Calculated properties

Q: What does PBE0@PBE give for BaSrZrGeO₆ (F-43m, #216)?
A: The calculated band-gap energy is 6.75 eV.